First-principles data

We ran PBEsol+DMFT on nickel digermanide (NiGe2) (space group C2/m) (+1.5% [100] uniaxial strain) and found that its theoretical band gap is 0.00 eV.
We ran DFT (PBEsol) on Cu3PdMg4 (space group P4/mmm) and found that its theoretical band gap is 0.00 eV.
When ZnAu5 (space group P-62m) is calculated with AM05, the theoretical band gap is 0.00 eV.
When K3In2Br5 (space group I4/mmm) is calculated with GW (G0W0 from r2SCAN), the theoretical band gap is 3.14 eV.
When CoVGe (space group P-43m) is calculated with DFT (r2SCAN), the theoretical band gap is 0.00 eV.
When Ir3Ge (space group Pm-3m) (lattice fixed to that of Ni3Ge) is calculated with DFT (PBEsol), the theoretical band gap is 0.00 eV.
When Sc4In3N7 (space group I4/mmm) (at 6 GPa) is calculated with DFT (r2SCAN), the theoretical band gap is 0.81 eV.
When Al2PdF8 (space group C2/m) is calculated with HSE12s (remark: doubtful: a missing or small moment may come from starting with too little spin, or none), the theoretical band gap is 3.02 eV.
We ran hybrid DFT (HSE06) on Ga2In3N3Sb2 (space group Imm2) and found that its theoretical band gap is 0.00 eV.
We ran mBJ on rhodochrosite (manganese(II) carbonate) (+2% [0001] uniaxial strain, lateral dimensions fixed) and found that its theoretical band gap is 4.61 eV.
We ran hybrid DFT (HSE06) on Al12Ni3CuNb8 (space group R-3m) and found that its theoretical band gap is 0.00 eV.
When SnMgNa2SSe3 (space group Cm) is calculated with MS0, the theoretical band gap is 1.60 eV.